Relaxed structures from a DFT study of interstitial P in Bi3SbTe6 (R-3m)

They can include metastable forms and reference structures, such as a clean host or a free molecule. Learned potentials proposed many of the starting structures, and made any amorphous part.

A periodic cell (Bi18PSb6Te36, charge +3), relaxed in DD-RSH-CAM with forces of up to 0.16 eV/Å left:
61
Lattice="-4.3691 -2.5225 -10.4233 8.7383 5.045 -10.4233 0 -15.1351 0" pbc="T T T"
Bi 4.37 0.161 -18.958
Sb 4.36 -7.595 -18.796
Te 4.389 -2.513 -17.187
Te 2.233 -6.374 -17.09
Te 2.154 1.186 -17.065
Te 4.367 -10.026 -17.046
P 5.936 -3.63 -15.505
Te -0.02 -12.685 -14.261
Te 0.029 -5.023 -14.296
Te 4.403 2.475 -14.309
Te 6.514 -8.86 -14.16
Te 2.312 -8.828 -14.206
Te 2.085 -1.187 -14.177
Te 4.391 -5.03 -14.113
Te 6.477 -1.473 -14.138
Bi 2.22 -11.42 -12.594
Bi -2.158 -3.719 -12.595
Sb -0.024 -15.089 -12.465
Bi -2.16 -11.358 -12.517
Bi 0.093 -7.57 -12.544
Bi 2.046 -3.682 -12.458
Bi 4.307 0.013 -12.461
Bi 6.602 3.69 -12.531
Sb 4.438 -7.831 -12.305
Bi 6.595 -3.857 -12.14
Te -2.211 -6.298 -10.579
Te 0.044 -10.108 -10.495
Te 4.394 -10.118 -10.495
Te -0.026 -2.486 -10.471
Te 2.19 1.255 -10.453
Te -4.367 -17.653 -10.424
Te -2.201 -13.866 -10.438
Te -4.347 -10.1 -10.425
Te 6.563 -6.413 -10.36
Te 2.192 -6.303 -10.447
Te 4.321 -2.515 -10.36
Te 6.566 1.223 -10.433
Bi -2.094 -8.828 -8.59
Bi 6.463 -1.385 -8.455
Bi 0.016 -12.65 -8.432
Bi 2.217 -8.839 -8.418
Bi 4.361 -5.117 -8.368
Sb 0.056 -5.006 -8.372
Bi -2.207 -16.349 -8.337
Bi 6.521 -8.861 -8.269
Bi 2.096 -1.255 -8.33
Sb 4.376 2.418 -8.299
Te -2.203 -11.307 -6.778
Te 0.014 -7.492 -6.78
Te 2.237 -11.392 -6.695
Te -2.132 -3.812 -6.715
Te 2.119 -3.83 -6.655
Te -0.025 -15.119 -6.568
Te 4.337 -7.587 -6.568
Te 4.36 0.013 -6.644
Te 2.243 -13.801 -3.845
Te 2.174 -6.271 -3.775
Te 0.045 -2.628 -3.812
Te -0.099 -10.081 -3.742
Bi 0.03 -12.589 -2.102
Sb 0.188 -4.989 -1.96

A periodic cell (Bi18PSb6Te36, charge +2, net moment 1 μB), relaxed in DD-RSH-CAM with forces of up to 0.19 eV/Å left:
61
Lattice="-4.3691 -2.5225 -10.4233 8.7383 5.045 -10.4233 0 -15.1351 0" pbc="T T T"
Sb 4.404 -7.428 -18.88
Bi 4.357 -0.043 -18.776
Te 4.528 -9.989 -17.166
Te 2.123 1.194 -17.057
Te 2.274 -6.346 -17.047
Te 4.359 -2.515 -16.971
P 6.493 -10.677 -15.666
Te 0.01 -5.04 -14.274
Te 0.012 -12.667 -14.204
Te 4.377 -5.137 -14.174
Te 2.164 -1.223 -14.221
Te 2.234 -8.779 -14.101
Te 6.618 -1.239 -14.15
Te 4.357 2.506 -14.116
Te 6.431 -8.784 -13.998
Bi 2.219 -3.773 -12.554
Bi 2.139 -11.379 -12.462
Bi -2.17 -11.293 -12.538
Bi -0.031 -7.518 -12.487
Bi -2.144 -3.792 -12.477
Bi 6.588 -3.815 -12.476
Sb 0.065 -0.004 -12.48
Bi 4.37 -0.028 -12.424
Sb 4.191 -7.474 -12.258
Bi 6.484 3.72 -12.256
Te -2.156 -13.818 -10.492
Te 0.054 -2.548 -10.468
Te -4.352 -10.089 -10.391
Te -0.01 -10.051 -10.393
Te -2.184 -6.284 -10.404
Te 2.172 -6.296 -10.412
Te 6.577 -6.321 -10.393
Te 4.413 -2.575 -10.415
Te 6.555 1.222 -10.367
Te 2.2 1.256 -10.41
Te 8.737 5.035 -10.421
Te 4.332 -10.06 -10.304
Bi -2.118 -1.278 -8.656
Bi 0.046 -12.529 -8.381
Bi 6.433 -8.922 -8.401
Bi 2.258 -1.302 -8.425
Bi -2.202 -8.777 -8.345
Bi 2.143 -8.793 -8.275
Bi 4.405 -5.084 -8.332
Sb -0.024 -5.031 -8.307
Bi 6.57 -1.29 -8.293
Sb 4.343 2.478 -8.315
Te -2.218 -11.353 -6.68
Te 2.157 -3.81 -6.654
Te -2.097 -3.722 -6.734
Te -0.014 -0.008 -6.722
Te 2.228 -11.374 -6.603
Te 4.367 -7.586 -6.556
Te -0.022 -7.476 -6.57
Te 4.362 0.031 -6.621
Te 0.058 -10.083 -3.835
Te 2.13 -6.241 -3.804
Te 2.281 1.294 -3.754
Te -0.096 -2.585 -3.642
Bi 0.168 -12.54 -1.985
Sb 0.013 -5.047 -2.009

A periodic cell (Bi18PSb6Te36, charge +1), relaxed in DD-RSH-CAM:
61
Lattice="-4.3691 -2.5225 -10.4233 8.7383 5.045 -10.4233 0 -15.1351 0" pbc="T T T"
Sb 4.341 -7.407 -19.004
Bi 4.355 -0.067 -18.833
Te 4.338 -9.849 -17.247
Te 2.119 1.216 -17.157
Te 2.249 -6.365 -17.083
Te 4.324 -2.528 -16.973
Te 4.881 2.817 -15.61
Te -0.001 -5.052 -14.264
Te -0.002 -12.687 -14.162
Te 2.245 -8.856 -14.186
Te 4.373 -5.119 -14.227
Te 2.123 -1.229 -14.163
Te 6.562 -1.196 -14.186
Te 6.508 -8.893 -14.115
P 4.379 2.525 -13.268
Bi -2.21 -11.338 -12.501
Bi 0.016 -7.558 -12.5
Sb 4.411 -7.586 -12.54
Bi -2.148 -3.791 -12.476
Bi 2.186 -3.814 -12.5
Bi 6.573 -3.777 -12.501
Sb 0.013 0.004 -12.445
Bi 2.091 -11.343 -12.332
Bi 4.33 -0.089 -12.332
Bi 6.555 3.782 -12.212
Te 2.211 -6.353 -10.451
Te -2.176 -6.328 -10.454
Te 6.541 -6.292 -10.454
Te -2.195 -13.844 -10.434
Te -0.069 -10.065 -10.375
Te 4.326 -10.062 -10.357
Te 0.021 -2.55 -10.434
Te 4.358 -2.599 -10.373
Te 8.714 -2.48 -10.45
Te 2.13 1.227 -10.396
Te 6.559 1.205 -10.357
Te -4.301 -2.486 -10.321
Sb 0.127 -5.153 -8.58
Bi 6.489 -8.813 -8.407
Bi -2.106 -1.217 -8.444
Bi -0.034 -12.633 -8.315
Bi 2.159 -8.867 -8.293
Bi -2.237 -8.789 -8.321
Bi 4.379 -5.113 -8.323
Bi 2.152 -1.283 -8.315
Bi 6.51 -1.27 -8.295
Sb 4.342 2.505 -8.342
Te -1.99 -3.935 -6.824
Te -2.299 -11.362 -6.686
Te -0.016 -7.484 -6.658
Te 2.122 -3.883 -6.688
Te 2.216 -11.396 -6.607
Te 4.353 0.048 -6.607
Te 4.343 -7.601 -6.549
Te 0.018 0.009 -6.543
Te -0.002 -10.095 -3.841
Te 2.127 -6.27 -3.804
Te 2.232 1.288 -3.759
Te -0.079 -2.535 -3.692
Bi 0.015 -12.581 -2.051
Sb 0.009 -5.004 -2.118

A periodic cell (Bi18PSb6Te36, charge -1), relaxed in DD-RSH-CAM:
61
Lattice="-4.3691 -2.5225 -10.4233 8.7383 5.045 -10.4233 0 -15.1351 0" pbc="T T T"
Sb 4.387 -7.47 -18.864
Bi 4.494 0.103 -18.847
Te 4.467 -9.874 -17.176
P 3.412 1.928 -17.209
Te 2.255 -6.324 -17.071
Te 4.339 -2.402 -17.01
Te 1.282 -14.24 -16.649
Te 0.091 -5.063 -14.313
Te 2.317 -8.825 -14.21
Te 6.528 -8.797 -14.228
Te 4.397 -5.105 -14.204
Te 6.622 -1.166 -14.217
Te 4.407 -12.584 -14.101
Te 2.148 -1.274 -14.116
Te -0.061 -12.602 -14.036
Bi -2.093 -3.78 -12.567
Sb 4.437 -7.557 -12.508
Bi 0.051 -7.534 -12.511
Bi 6.603 -3.764 -12.497
Sb 0 -15.126 -12.447
Bi -2.204 -11.286 -12.397
Bi 2.257 -11.298 -12.38
Bi 2.238 -3.797 -12.441
Bi 4.435 0.027 -12.415
Bi 6.608 3.81 -12.43
Te -2.08 -6.3 -10.55
Te -2.233 -13.854 -10.462
Te 6.612 -6.232 -10.531
Te 0.001 -2.577 -10.467
Te -4.248 -2.468 -10.534
Te 2.091 1.204 -10.484
Te -0.019 -10.057 -10.381
Te 4.428 -10.101 -10.389
Te 2.269 -6.369 -10.444
Te 4.383 -2.549 -10.392
Te 8.704 -2.409 -10.424
Te 6.564 1.305 -10.397
Sb 4.214 2.429 -8.49
Bi -0.072 -12.612 -8.401
Bi 2.235 -8.827 -8.364
Bi 6.76 -8.8 -8.41
Bi -2.223 -8.742 -8.364
Sb 0.098 -5.074 -8.448
Bi 4.429 -5.129 -8.366
Bi 2.151 -1.33 -8.394
Bi -2.103 -1.228 -8.427
Bi 6.563 -1.222 -8.349
Te -1.96 -3.832 -6.76
Te 2.127 -11.418 -6.726
Te -2.256 -11.318 -6.682
Te 0.025 -7.495 -6.656
Te 2.177 -3.869 -6.68
Te 4.277 -0.016 -6.715
Te 4.476 -7.65 -6.608
Te 0.006 0.003 -6.605
Te 0.033 -10.007 -3.872
Te 2.246 -13.831 -3.848
Te 2.146 -6.257 -3.783
Te 0.021 -2.563 -3.806
Bi 0.04 -12.547 -2.139
Sb 0.046 -4.994 -2.094

A periodic cell (Bi18PSb6Te36, charge -3), relaxed in DD-RSH-CAM:
61
Lattice="-4.3691 -2.5225 -10.4233 8.7383 5.045 -10.4233 0 -15.1351 0" pbc="T T T"
Sb 4.341 -7.352 -19.01
Bi 2.423 -11.479 -18.487
Bi 4.377 0.274 -18.49
Te 4.364 -9.468 -17.166
Te 2.275 -6.27 -17.149
Te 1.669 0.961 -17.068
P 4.447 2.568 -17.093
Te 4.334 -2.454 -16.92
Te 0.067 -5.07 -14.287
Te 6.558 -8.825 -14.245
Te 4.385 -5.152 -14.167
Te -0.019 -12.667 -14.137
Te 2.233 -8.849 -14.121
Te 2.132 -1.247 -14.143
Te 6.558 -1.204 -14.122
Te 4.255 2.455 -14.027
Sb 4.415 -7.604 -12.495
Bi -2.162 -3.766 -12.548
Bi 6.58 -3.832 -12.451
Sb -0.018 -0.013 -12.498
Bi 6.589 3.806 -12.457
Bi -2.19 -11.379 -12.432
Bi -0.03 -7.521 -12.449
Bi 2.154 -3.769 -12.434
Bi 2.214 -11.326 -12.3
Bi 4.402 0.011 -12.302
Te -2.238 -13.862 -10.485
Te 2.364 -6.418 -10.52
Te 6.633 -6.34 -10.485
Te -2.174 -6.219 -10.486
Te -0.017 -2.573 -10.483
Te 2.013 1.162 -10.461
Te 4.428 -10.136 -10.389
Te 6.542 1.334 -10.389
Te -0.062 -10.054 -10.345
Te 4.369 -2.593 -10.343
Sb 0.169 -5.171 -8.589
Sb 4.183 -12.718 -8.46
Bi -0.14 -12.667 -8.368
Bi -2.229 -8.696 -8.375
Bi 4.464 -5.148 -8.377
Bi 2.065 -1.355 -8.366
Bi 2.273 -8.896 -8.336
Bi 6.542 -1.152 -8.336
Bi -2.393 -1.383 -8.154
Te 2.116 -11.437 -6.67
Te -2.297 -11.269 -6.731
Te 0.076 -7.501 -6.727
Te -1.652 -4.101 -6.741
Te 2.203 -3.927 -6.733
Te 4.266 -0.013 -6.674
Te -0.055 -15.163 -6.521
Te 4.407 -7.623 -6.497
Te 2.226 -13.843 -3.871
Te 0.018 -10.025 -3.863
Te 0.002 -2.523 -3.818
Te 2.104 -6.235 -3.746
Bi 0.023 -12.602 -2.122
Sb -0.007 -4.992 -2.072
Te 0.038 0.024 -0.174
Te -0.009 -7.355 -0.097

A periodic cell (Bi18PSb6Te36, charge +5), relaxed in DD-RSH-CAM:
61
Lattice="-4.3691 -2.5225 -10.4233 8.7383 5.045 -10.4233 0 -15.1351 0" pbc="T T T"
Te 4.352 -5.063 -20.765
Sb 4.35 -7.347 -18.98
Bi 4.36 -0.137 -19.002
Te 4.37 -10.186 -17.128
Te 2.261 -6.301 -17.066
Te 2.31 1.334 -17.093
Te 4.326 -2.487 -17.018
P 4.391 2.536 -16.396
Te -0.001 -5.032 -14.296
Te 2.241 -8.807 -14.175
Te 6.538 -8.791 -14.202
Te 4.38 -5.11 -14.234
Te 6.599 -1.224 -14.176
Te -0.035 -12.675 -14.148
Te 2.112 -1.258 -14.147
Te 4.341 2.506 -13.955
Sb 4.454 -7.587 -12.577
Sb -0.07 -15.174 -12.546
Bi -2.225 -11.31 -12.531
Bi 0.017 -7.537 -12.538
Bi -2.114 -3.792 -12.487
Bi 2.2 -3.839 -12.532
Bi 6.589 -3.783 -12.538
Bi 6.729 3.885 -12.365
Bi 1.961 -11.23 -12.33
Bi 4.362 -0.254 -12.329
Te -2.189 -13.826 -10.408
Te 4.351 -10.098 -10.437
Te -0.062 -10.045 -10.42
Te -2.153 -6.332 -10.419
Te 6.547 -6.265 -10.418
Te 4.375 -2.598 -10.419
Te 0.038 -2.549 -10.409
Te 6.537 1.25 -10.437
Te 2.159 -6.311 -10.343
Te 2.194 1.268 -10.337
Bi 6.431 -8.767 -8.577
Sb 0.181 -5.172 -8.557
Bi -2.026 -1.169 -8.556
Sb 4.163 2.404 -8.566
Bi -0.05 -12.581 -8.307
Bi 2.172 -8.889 -8.305
Bi 2.186 -1.319 -8.307
Bi 6.494 -1.241 -8.305
Bi -2.227 -8.771 -8.239
Bi 4.397 -5.109 -8.24
Te -2.267 -3.735 -6.708
Te -2.283 -11.361 -6.649
Te 2.237 -11.434 -6.648
Te 4.378 -7.619 -6.594
Te 0.042 -7.502 -6.642
Te 2.125 -3.863 -6.649
Te 0 0.001 -6.625
Te 4.322 0.088 -6.648
Te 0.011 -10.097 -3.872
Te 2.133 -6.264 -3.811
Te 0.024 -2.553 -3.779
Te 2.235 1.291 -3.791
Sb 0.024 -4.961 -2.155
Bi 0.028 -12.546 -2.062
Te 0.017 0.011 -0.025

A periodic cell (Bi18PSb6Te36, charge -2, net moment 1 μB), relaxed in DD-RSH-CAM:
61
Lattice="-4.3691 -2.5225 -10.4233 8.7383 5.045 -10.4233 0 -15.1351 0" pbc="T T T"
Sb 4.378 -7.381 -18.942
Bi 4.387 0.179 -18.615
P 4.241 2.449 -17.168
Te 4.367 -9.574 -17.129
Te 2.274 -6.282 -17.123
Te 1.704 0.982 -17.058
Te 4.348 -2.458 -16.943
Te 0.065 -5.065 -14.276
Te 6.54 -8.811 -14.241
Te 4.378 -5.124 -14.161
Te -0.013 -12.671 -14.141
Te 2.239 -8.825 -14.14
Te 2.13 -1.24 -14.144
Te 6.582 -1.21 -14.142
Te 4.321 2.493 -14.054
Sb 4.406 -7.58 -12.492
Bi -2.157 -3.771 -12.543
Sb -0.013 -0.009 -12.489
Bi 6.592 3.807 -12.457
Bi -2.187 -11.376 -12.424
Bi -0.012 -7.523 -12.442
Bi 2.16 -3.769 -12.424
Bi 6.587 -3.815 -12.444
Bi 2.215 -11.323 -12.341
Bi 4.407 0.012 -12.34
Te 2.331 -6.392 -10.491
Te 6.632 -6.321 -10.468
Te -2.157 -6.23 -10.468
Te 2.047 1.182 -10.458
Te -2.232 -13.886 -10.447
Te -0.043 -10.068 -10.35
Te 4.418 -10.124 -10.398
Te -0.037 -2.555 -10.447
Te 6.548 1.319 -10.398
Te 4.367 -2.57 -10.348
Sb 0.164 -5.127 -8.517
Sb 4.203 2.428 -8.497
Bi -0.122 -12.663 -8.352
Bi -2.215 -8.715 -8.363
Bi 4.455 -5.127 -8.365
Bi 2.077 -1.342 -8.35
Bi 2.258 -8.881 -8.341
Bi 6.546 -1.174 -8.341
Bi 6.716 -8.902 -8.191
Bi -2.405 -1.389 -8.214
Te 2.149 -11.438 -6.685
Te -2.269 -11.284 -6.693
Te 0.066 -7.498 -6.701
Te -1.741 -4.045 -6.701
Te 2.204 -3.894 -6.694
Te 4.281 0.015 -6.687
Te -0.073 -15.173 -6.545
Te 4.412 -7.611 -6.52
Te 2.233 -13.84 -3.855
Te 0.02 -10.029 -3.852
Te 0.005 -2.544 -3.817
Te 2.123 -6.256 -3.74
Bi 0.021 -12.595 -2.116
Sb 0.01 -5.009 -2.069
Te 0.047 0.029 -0.159
Te -0.002 -7.397 -0.067

A periodic cell (Bi18PSb6Te36, net moment 1 μB), relaxed in DD-RSH-CAM:
61
Lattice="-4.3691 -2.5225 -10.4233 8.7383 5.045 -10.4233 0 -15.1351 0" pbc="T T T"
Sb 4.338 -7.462 -18.968
Bi 4.372 -0.048 -18.833
Te 4.394 -9.834 -17.249
Te 2.094 1.206 -17.161
Te 2.241 -6.375 -17.076
Te 4.319 -2.513 -16.98
Te 4.683 2.702 -15.536
Te 0.018 -5.06 -14.274
Te 0.018 -12.689 -14.163
Te 2.272 -8.885 -14.18
Te 4.387 -5.132 -14.235
Te 2.13 -1.212 -14.162
Te 6.551 -1.161 -14.181
Te 6.51 -8.875 -14.149
P 4.356 2.512 -13.172
Bi -2.206 -11.324 -12.502
Bi 0.04 -7.566 -12.514
Sb 4.396 -7.578 -12.511
Bi -2.161 -3.792 -12.505
Bi 2.2 -3.821 -12.502
Bi 6.577 -3.753 -12.514
Sb 0.013 0.006 -12.443
Bi 2.089 -11.356 -12.298
Bi 4.319 -0.085 -12.298
Bi 6.59 3.802 -12.246
Te 2.246 -6.363 -10.501
Te -2.171 -6.315 -10.467
Te 6.555 -6.294 -10.467
Te -2.197 -13.832 -10.447
Te 0.032 -2.558 -10.448
Te -4.281 -2.474 -10.35
Te 2.097 1.208 -10.384
Te -0.094 -10.055 -10.344
Te 4.352 -10.063 -10.349
Te 4.354 -2.625 -10.343
Te 6.57 1.229 -10.349
Sb 0.078 -5.129 -8.544
Bi 6.517 -8.806 -8.409
Bi -2.094 -1.211 -8.436
Sb 4.339 2.502 -8.357
Bi -0.044 -12.625 -8.315
Bi 2.149 -8.855 -8.302
Bi -2.242 -8.802 -8.334
Bi 4.366 -5.111 -8.334
Bi 2.153 -1.297 -8.316
Bi 6.516 -1.283 -8.302
Te -1.949 -3.893 -6.825
Te -2.305 -11.364 -6.672
Te -0.03 -7.487 -6.653
Te 2.115 -3.884 -6.672
Te 2.221 -11.385 -6.618
Te 4.355 -7.619 -6.556
Te 4.36 0.044 -6.618
Te 0.019 0.008 -6.532
Te -0.002 -10.071 -3.85
Te 2.12 -6.252 -3.811
Te 2.242 1.292 -3.782
Te -0.061 -2.541 -3.726
Bi 0.008 -12.592 -2.081
Sb 0.007 -5.02 -2.088
Te -0.016 -7.49 -0.077

A periodic cell (Bi18PSb6Te36, charge +1, net moment 2 μB), relaxed in DD-RSH-CAM:
61
Lattice="-4.3691 -2.5225 -10.4233 8.7383 5.045 -10.4233 0 -15.1351 0" pbc="T T T"
Sb 4.356 -7.466 -18.926
Bi 4.37 -0.052 -18.844
Te 4.409 -9.872 -17.216
Te 2.023 1.165 -17.198
Te 2.253 -6.358 -17.075
Te 4.324 -2.503 -16.984
Te 4.394 2.537 -15.564
Te 0.021 -5.046 -14.265
Te 0.023 -12.679 -14.15
Te 2.269 -8.858 -14.166
Te 6.515 -8.836 -14.18
Te 4.389 -5.126 -14.214
Te 6.573 -1.177 -14.166
Te 2.141 -1.212 -14.15
P 4.366 2.518 -13.187
Bi -2.201 -11.321 -12.487
Bi 0.04 -7.552 -12.504
Sb 4.402 -7.566 -12.496
Bi -2.142 -3.783 -12.495
Bi 2.205 -3.817 -12.487
Bi 6.59 -3.76 -12.504
Sb 0.005 0 -12.457
Bi 2.081 -11.32 -12.295
Bi 4.347 -0.111 -12.295
Bi 6.654 3.839 -12.319
Te 2.243 -6.352 -10.473
Te -2.195 -13.839 -10.448
Te 4.375 -10.076 -10.368
Te -0.081 -10.046 -10.351
Te -2.169 -6.306 -10.444
Te 6.563 -6.297 -10.444
Te 0.026 -2.552 -10.447
Te 4.369 -2.619 -10.35
Te -4.301 -2.485 -10.375
Te 2.105 1.212 -10.389
Te 6.571 1.255 -10.368
Sb 0.083 -5.11 -8.501
Bi 6.512 -8.806 -8.42
Bi -2.098 -1.213 -8.423
Sb 4.278 2.467 -8.446
Bi -0.055 -12.618 -8.322
Bi 2.164 -8.852 -8.317
Bi -2.241 -8.791 -8.316
Bi 4.376 -5.117 -8.316
Bi 2.155 -1.31 -8.322
Bi 6.526 -1.271 -8.317
Te -1.976 -3.861 -6.792
Te -2.288 -11.363 -6.655
Te 2.226 -11.403 -6.652
Te -0.009 -7.486 -6.651
Te 2.125 -3.871 -6.654
Te 4.348 0.058 -6.652
Te 4.366 -7.619 -6.56
Te 0.012 0.004 -6.553
Te 0.013 -10.076 -3.841
Te 2.127 -6.252 -3.79
Te -0.023 -2.556 -3.757
Te 2.252 1.297 -3.778
Bi 0.024 -12.58 -2.072
Sb 0.02 -5.021 -2.073
Te -0.007 -7.497 -0.05

A periodic cell (Bi18PSb6Te36, charge -1), relaxed in HSE06:
61
Lattice="-4.3691 -2.5225 -10.4233 8.7383 5.045 -10.4233 0 -15.1351 0" pbc="T T T"
Sb 4.386 -7.469 -18.879
Bi 4.505 0.179 -18.841
P 3.357 -13.156 -17.227
Te 4.449 -9.866 -17.206
Te 2.265 -6.321 -17.112
Te 4.349 -2.387 -17.072
Te 1.399 0.658 -16.666
Te 0.084 -5.061 -14.251
Te 2.312 -8.814 -14.185
Te 6.515 -8.792 -14.201
Te 4.395 -5.108 -14.178
Te 6.626 -1.146 -14.177
Te -0.041 -12.639 -14.085
Te 4.421 2.545 -14.075
Te 2.164 -1.322 -14.015
Bi -2.113 -3.774 -12.554
Bi 0.04 -7.536 -12.48
Sb 4.435 -7.549 -12.508
Bi 6.61 -3.764 -12.492
Bi -2.167 -11.286 -12.427
Bi 2.242 -11.308 -12.399
Bi 6.609 -11.315 -12.417
Bi 2.236 -3.833 -12.385
Sb 0.023 0.001 -12.435
Bi 4.453 0.039 -12.364
Te 6.609 -6.215 -10.55
Te -4.26 -17.581 -10.532
Te 2.079 -13.932 -10.486
Te -2.231 -13.844 -10.471
Te -2.086 -6.295 -10.534
Te -0.01 -2.574 -10.468
Te -0.016 -10.063 -10.394
Te 4.416 -10.11 -10.391
Te 2.266 -6.395 -10.422
Te 4.389 -2.557 -10.379
Te 8.721 -2.415 -10.443
Te 6.57 1.32 -10.385
Sb 0.093 -5.075 -8.45
Sb 4.201 2.425 -8.488
Bi -2.111 -16.343 -8.443
Bi -0.07 -12.597 -8.409
Bi 2.22 -8.842 -8.366
Bi 6.722 -8.768 -8.428
Bi -2.226 -8.736 -8.381
Bi 4.429 -5.122 -8.381
Bi 2.149 -1.327 -8.416
Bi 6.582 -1.218 -8.379
Te -1.944 -3.809 -6.779
Te 4.28 -0.029 -6.755
Te 2.121 -11.421 -6.74
Te -2.269 -11.326 -6.713
Te 0.022 -7.486 -6.683
Te 2.176 -3.869 -6.714
Te 0.001 -15.126 -6.647
Te 4.454 -7.652 -6.629
Te 0.037 -10.011 -3.844
Te 2.144 -6.242 -3.755
Te 0.013 -2.569 -3.771
Te 2.261 1.306 -3.819
Bi 0.045 -12.546 -2.133
Sb 0.045 -4.998 -2.077

A periodic cell (Bi18PSb6Te36, charge -1), relaxed in DD-RSH-CAM:
61
Lattice="-4.3691 -2.5225 -10.4233 8.7383 5.045 -10.4233 0 -15.1351 0" pbc="T T T"
Sb 4.386 -7.47 -18.872
Bi 4.505 0.17 -18.835
P 3.373 -13.146 -17.212
Te 4.447 -9.867 -17.181
Te 2.264 -6.32 -17.081
Te 4.346 -2.387 -17.041
Te 1.408 0.666 -16.653
Te 0.085 -5.062 -14.279
Te 2.31 -8.814 -14.214
Te 6.514 -8.791 -14.23
Te 4.392 -5.105 -14.208
Te 6.625 -1.145 -14.206
Te -0.043 -12.646 -14.114
Te 4.419 2.543 -14.099
Te 2.16 -1.323 -14.041
Bi -2.116 -3.775 -12.566
Bi 0.041 -7.543 -12.497
Sb 4.437 -7.547 -12.517
Bi 6.604 -3.759 -12.51
Bi -2.164 -11.284 -12.441
Bi 2.234 -11.31 -12.414
Bi 6.614 -11.313 -12.43
Bi 2.239 -3.832 -12.397
Sb 0.018 -0.003 -12.443
Bi 4.447 0.032 -12.377
Te 6.609 -6.218 -10.55
Te -4.259 -17.58 -10.53
Te 2.083 -13.929 -10.482
Te -2.23 -13.841 -10.468
Te -2.089 -6.293 -10.534
Te -0.007 -2.576 -10.465
Te -0.018 -10.062 -10.392
Te 4.415 -10.104 -10.396
Te 2.265 -6.393 -10.421
Te 4.389 -2.559 -10.377
Te 8.723 -2.417 -10.442
Te 6.574 1.317 -10.389
Sb 4.202 -12.707 -8.492
Bi -2.118 -16.347 -8.427
Bi -0.07 -12.595 -8.394
Bi 6.716 -8.764 -8.422
Bi -2.223 -8.737 -8.364
Sb 0.092 -5.075 -8.442
Bi 4.43 -5.119 -8.363
Bi 2.152 -1.328 -8.4
Bi 6.579 -1.222 -8.365
Bi 2.216 -8.845 -8.349
Te -1.944 -3.811 -6.753
Te 2.129 -11.422 -6.714
Te -2.268 -11.325 -6.685
Te 0.023 -7.485 -6.651
Te 2.177 -3.87 -6.687
Te 4.286 -0.022 -6.73
Te 0.002 -15.126 -6.616
Te 4.453 -7.655 -6.598
Te 0.039 -10.011 -3.873
Te 2.145 -6.245 -3.784
Te 0.012 -2.571 -3.8
Te 2.261 1.307 -3.845
Bi 0.042 -12.547 -2.144
Sb 0.047 -4.997 -2.085

A periodic cell (Bi18PSb6Te36, charge +2, atomic moments summing to 0.6 μB), relaxed in r2SCAN+rVV10:
61
Lattice="-4.3691 -2.5225 -10.4233 8.7383 5.045 -10.4233 0 -15.1351 0" pbc="T T T"
Sb 4.21 -7.603 -18.855
Bi 4.36 0.085 -18.881
Te 4.416 -2.52 -17.162
Te 2.213 -6.324 -17.074
Te 4.324 -10.008 -17.033
Te 2.163 1.206 -17.024
P 5.812 -4.345 -15.7
Te 4.413 2.516 -14.29
Te -0.008 -12.658 -14.211
Te -0.005 -5.003 -14.233
Te 2.118 -1.2 -14.151
Te 2.266 -8.821 -14.135
Te 6.495 -8.79 -14.132
Te 6.618 -1.282 -14.116
Te 4.276 -5.211 -13.948
Sb -0.014 -15.084 -12.451
Bi -2.149 -11.35 -12.453
Bi 2.224 -11.423 -12.525
Bi 0.016 -7.529 -12.478
Bi -2.211 -3.717 -12.537
Bi 4.437 0.018 -12.506
Bi 6.593 3.764 -12.485
Sb 4.37 -7.836 -12.278
Bi 6.583 -3.771 -12.256
Bi 1.991 -3.64 -12.347
Te -2.175 -6.236 -10.478
Te -2.185 -13.853 -10.399
Te 4.39 -10.16 -10.41
Te 0.075 -10.09 -10.442
Te 2.183 -6.299 -10.402
Te -0.051 -2.46 -10.423
Te 4.325 -2.494 -10.379
Te 8.724 -2.514 -10.422
Te 2.201 1.255 -10.383
Te 6.548 1.263 -10.416
Te 6.553 -6.343 -10.346
Bi -2.102 -8.741 -8.622
Bi 0.156 -12.671 -8.464
Bi 2.208 -8.813 -8.361
Bi 4.325 -5.065 -8.353
Sb -0.003 -5.028 -8.37
Bi 6.518 -1.292 -8.412
Bi -2.25 -16.338 -8.29
Bi 6.499 -8.865 -8.284
Bi 2.127 -1.28 -8.298
Sb 4.39 2.445 -8.273
Te -2.286 -11.334 -6.774
Te 0.006 -7.48 -6.714
Te -2.148 -3.816 -6.662
Te -0.022 -15.104 -6.573
Te 2.252 -11.379 -6.638
Te 4.357 -7.56 -6.553
Te 2.115 -3.823 -6.613
Te 4.37 0.03 -6.601
Te 2.239 -13.776 -3.796
Te 0.002 -2.585 -3.804
Te -0.016 -10.025 -3.72
Te 2.134 -6.265 -3.742
Bi 0.032 -12.561 -2.04
Sb 0.03 -5.008 -2.031
Te -0.003 -15.096 -0.013
